* Ga3AsS3 in No. 160: r2SCAN ρ 4.17 g/cc, energy above the convex hull of competing phases 34 meV per atom, atomization energy per atom 3.57 eV atom⁻¹
* BiMg2AlMo6O24 in Pc: r2SCAN ρ 3.73 g/cc, energy above the convex hull of competing phases 44 meV per atom, atomization energy per atom 5.44 eV atom⁻¹
* CoFeP in No. 189: r2SCAN ρ 7.50 g/cc, energy above the convex hull of competing phases 15 meV per atom, atomization energy per atom 4.68 eV atom⁻¹, total density of states (TDOS) at EF 0.46 per eV per atom
* Pd3As2P4 in Pbca: r2SCAN ρ 6.25 g/cc, energy above the convex hull of competing phases 83 meV per atom, atomization energy per atom 3.87 eV atom⁻¹, total density of states (TDOS) at EF 0.21 per eV per atom
* indium sulfide in No. 206: r2SCAN+rVV10 ρ 4.74 g/cc, energy above the convex hull of competing phases 48 meV per atom, atomization energy per atom 3.63 eV atom⁻¹ [expt.: In2S3 (I41/amd): cohesive energy = 3.45 eV per atom (heats of formation); In2S3 (β, I41/amd): density = 4.613 g/cm³ (single crystal)]
* CoPtN in P4/mmm: r2SCAN ρ 12.60 g/cc, atomization energy per atom 4.51 eV atom⁻¹, total density of states (TDOS) at EF 0.237 per eV per atom
* Re3TiN6 in No. 193: r2SCAN ρ 10.71 g/cc, energy above the convex hull of competing phases -12 meV per atom, atomization energy per atom 6.06 eV atom⁻¹, total density of states (TDOS) at EF 0.38 per eV per atom
* MoWTi2C4 in No. 186: r2SCAN ρ 8.65 g/cc, energy above the convex hull of competing phases 5 meV per atom, atomization energy per atom 7.29 eV atom⁻¹, total density of states (TDOS) at EF 0.13 per eV per atom
* Be4Te3Se in No. 121: r2SCAN ρ 4.88 g/cc, energy above the convex hull of competing phases 22 meV per atom, atomization energy per atom 3.63 eV atom⁻¹
* SnPd6La in No. 225: r2SCAN ρ 10.84 g/cc, atomization energy per atom 4.61 eV atom⁻¹, total density of states (TDOS) at EF 0.269 per eV per atom
* CuSr6Ba23O30 in No. 1: r2SCAN ρ 5.75 g/cc, energy above the convex hull of competing phases 42 meV per atom, atomization energy per atom 5.15 eV atom⁻¹
* MgSm2Ge2 in No. 127: r2SCAN ρ 6.62 g/cc, energy above the convex hull of competing phases -54 meV per atom, total density of states (TDOS) at EF 0.30 per eV per atom
* Sn4Zr9N6 in No. 166: r2SCAN ρ 7.57 g/cc, energy above the convex hull of competing phases 72 meV per atom, atomization energy per atom 6.25 eV atom⁻¹, total density of states (TDOS) at EF 0.28 per eV per atom
* Ca6C9H9I2Br10 in No. 147: r2SCAN ρ 2.97 g/cc, energy above the convex hull of competing phases 29 meV per atom, atomization energy per atom 4.44 eV atom⁻¹
* trirutile zinc tantalate: r2SCAN ρ 8.42 g/cc, energy above the convex hull of competing phases 7 meV per atom, atomization energy per atom 6.61 eV atom⁻¹
* W3Ta5La4CsO28 in No. 1: r2SCAN ρ 5.91 g/cc, energy above the convex hull of competing phases 136 meV per atom, atomization energy per atom 6.89 eV atom⁻¹
* Ba7SrCo4Sb4O24 in Amm2: r2SCAN+U ρ 6.55 g/cc
* OsScLaBaSiO3 in No. 129: r2SCAN ρ 7.27 g/cc, energy above the convex hull of competing phases 137 meV per atom, atomization energy per atom 6.37 eV atom⁻¹, total density of states (TDOS) at EF 0.13 per eV per atom
* Au6NiLi in No. 225: r2SCAN ρ 16.16 g/cc, energy above the convex hull of competing phases 50 meV per atom, atomization energy per atom 3.48 eV atom⁻¹, total density of states (TDOS) at EF 0.39 per eV per atom
* SnPdTe3 in No. 166: r2SCAN+rVV10 ρ 7.32 g/cc, energy above the convex hull of competing phases 11 meV per atom
* B17PN18 in No. 187: HSE06+D3 ρ 2.14 g/cc, energy above the convex hull of competing phases 74 meV per atom
* W8SnBi in I4mm: r2SCAN+rVV10 ρ 16.16 g/cc, atomization energy per atom 7.21 eV atom⁻¹, total density of states (TDOS) at EF 0.50 per eV per atom
* MgCaGe in No. 62: r2SCAN ρ 3.28 g/cc, energy above the convex hull of competing phases -93 meV per atom, atomization energy per atom 3.22 eV atom⁻¹
* Al8La3Sr in No. 160: r2SCAN ρ 4.41 g/cc, energy above the convex hull of competing phases 7 meV per atom, atomization energy per atom 4.00 eV atom⁻¹, total density of states (TDOS) at EF 0.65 per eV per atom
* BiMgK in No. 194: r2SCAN ρ 4.12 g/cc, energy above the convex hull of competing phases 124 meV per atom, atomization energy per atom 2.12 eV atom⁻¹
* ZrBeI6 in No. 8: r2SCAN ρ 4.35 g/cc, energy above the convex hull of competing phases 42 meV per atom, atomization energy per atom 3.02 eV atom⁻¹
* ReTi2 in No. 139: r2SCAN ρ 9.73 g/cc, energy above the convex hull of competing phases 19 meV per atom, atomization energy per atom 5.96 eV atom⁻¹, total density of states (TDOS) at EF 0.55 per eV per atom
* Sn3O2I2 in Pnma: r2SCAN+rVV10 ρ 5.66 g/cc, energy above the convex hull of competing phases 50 meV per atom, atomization energy per atom 3.73 eV atom⁻¹
* ZrSc4N5 in No. 71: r2SCAN+rVV10 ρ 4.96 g/cc, energy above the convex hull of competing phases 4 meV per atom, atomization energy per atom 6.93 eV atom⁻¹, total density of states (TDOS) at EF 0.14 per eV per atom
* Ba3GeO in No. 137: r2SCAN+rVV10 ρ 5.46 g/cc, energy above the convex hull of competing phases 6 meV per atom, atomization energy per atom 4.27 eV atom⁻¹
* perovskite yttrium scandate: r2SCAN ρ 4.92 g/cc, energy above the convex hull of competing phases 16 meV per atom [expt.: density = 4.931 g/cm³ (perovskite, from unit-cell volume)]
* ThPd6LaS8 in No. 200: r2SCAN ρ 6.82 g/cc, energy above the convex hull of competing phases -15 meV per atom, atomization energy per atom 4.76 eV atom⁻¹, total density of states (TDOS) at EF 0.23 per eV per atom